First-principles data

formula & symmetry & theory & shear modulus (Hill average) [GPa] & Young's modulus (Hill average) [GPa] & energy relative to the wurtzite structure [meV/atom] & Poisson's ratio (Hill average) & longitudinal speed of sound in a polycrystal [km/s] & transverse speed of sound in a polycrystal [km/s] & expt. \\
\hline
rock-salt CdTe & Fm-3m & MACE-MPA-0 (machine-learned potential) & 18.99 & 49.82 & 179.9 & 0.312 & 3.180 & 1.662 & CdTe (F-43m): shear modulus = 14.2 GPa; CdTe (zincblende, F-43m): Young's modulus = 37 GPa, Poisson's ratio = 0.41, longitudinal speed of sound = 3.35 km/s, transverse speed of sound = 1.7 km/s (300 K) \\